{"formula": "Sc4Ru2GaSn", "sg": "R-3m", "case": "As-for-Sn substitution, substituted fraction x = 1/4", "xc": "DFT-r2SCAN", "electronic density of states near the Fermi level (within about 0.4 eV) [states/eV per atom]": 0.484}
{"formula": "Sc3PdNi2(110)", "sg": "P4/mmm", "case": "6.7 Å thick film", "xc": "DFT-r2SCAN", "mean distance to the closest neighbouring atom [Å]": 2.650, "separation of the film's two opposite outermost atomic planes [Å]": 4.584, "shortest interatomic distance [Å]": 2.507}
{"formula": "Ta8Ge5", "sg": "R-3m", "case": "Sn-for-Ge substitution (12-fold site), substituted fraction x = 1/10", "xc": "DFT-r2SCAN", "length of lattice vector a [Å]": 5.620, "unit-cell edge length c [Å]": 26.07, "average bond length at the dopant site (12 nearest neighbors) [Å]": 2.823, "change in average atomic volume [%]": 1.804}
{"formula": "Na3Sr3Sb2Bi", "case": "(10-10)-oriented slab, approximately 14 Å thick, indexed in the unit cell of the ordered structure", "xc": "HISS", "theoretical Eg (direct) [eV]": 1.011}
{"formula": "MgVO3(010)", "sg": "Cmcm", "case": "20.3 Å thick film", "xc": "HSE12s", "remark": "doubtful: it includes the strain energy of another functional's geometry", "specific surface energy [J m⁻²]": 0.84}
{"formula": "Sr2Pd", "sg": "I4/mcm", "xc": "DFT-PBEsol", "remark": "without LO-TO splitting", "ω_max(Γ) [cm-1]": 135}
{"formula": "L10 AuCu", "xc": "DFT-r2SCAN", "electronic density of states near the Fermi level (within about 0.4 eV) [states/eV per atom]": 0.264}
{"formula": "Ca2Cu4Zn3Al", "sg": "P-4m2", "case": "neutral Al on the Cu site (site 3 of 3), 30-site supercell", "xc": "r²SCAN+D3(BJ)", "electronic density of states near the Fermi level (within about 0.4 eV) [states/eV per atom]": 0.402}